Calculated properties

We ran HSE06 ΔSCF on r2SCAN+rVV10 geometries on a C atom (in a molecule with no bond to the surface; bonded to 3 H and Hf) of intact adsorbed Hf(MeCp)2Me(OMe) on α-cristobalite SiO2(101) surface with 4.9 single silanol groups per nm² (coverage = 0.61/nm2) (remark: its lab check passed, but had no case like this) and found that its C 1s binding energy (referenced to the vacuum level of the adsorbate-free surface, calibrated to one measured line) is 288.52 eV.
We ran RPBE ΔSCF on r2SCAN+rVV10 geometries on a C atom (bonded to 3 C and Ru; one of 2 alike) of intact adsorbed tricarbonyl(2,3-dimethylbutadiene)ruthenium on (0001) face of ruthenium with 25% of its hcp hollows filled by oxygen in a 2×2 superstructure (coverage = 0.99/nm2) (remark: its lab check passed, but had no case like this; at best metastable, as a reacted form is lower) and found that its Fermi-referenced C 1s XPS binding energy calibrated to a single measured peak is 284.84 eV.